Calculated properties

| crystal | space group | functional | volume-normalised absorption cross-section of a small spherical particle in water over 400–700 nm [μm²/μm³] | volume-normalised absorption cross-section of a small spherical particle in water over 700–1350 nm [μm²/μm³] |
|---|---|---|---|---|
| tetragonal PtAlTeO6 | P42nm, tetragonal | r²SCAN | 7.3 | 17 |